First-principles data

Formula; Functional; Result
cubic PbS(100)/cubic HfO₂(111) interface; r²SCAN+rVV10 with HSE06 band edges; valence band offset Ev(PbS) − Ev(HfO₂) 2.60 eV
P-3m1 Ba3MgNb2O9(10-12) on Cmc21 SrBi2Ta2O9(110); r²SCAN+rVV10 with HSE06 band edges; "valence band offset Ev(Ba₃MgNb₂O₉) − Ev(SrBi₂Ta₂O₉) 0.31 eV; conduction band offset Ec(Ba₃MgNb₂O₉) − Ec(SrBi₂Ta₂O₉) 0.83 eV"
rhombohedral RbIO₃(112̄0)/monoclinic HgCdO₂(100) interface; r²SCAN+rVV10 with HSE06 band edges; "valence band offset Ev(RbIO₃) − Ev(HgCdO₂) -0.82 eV; conduction band offset Ec(RbIO₃) − Ec(HgCdO₂) 0.92 eV"
P-3m1 La2O3(0001) on P63/m Si3N4(0001); r²SCAN+rVV10 with HSE06 band edges; "valence band offset Ev(La₂O₃) − Ev(Si₃N₄) -2.13 eV; conduction band offset Ec(La₂O₃) − Ec(Si₃N₄) -2.65 eV"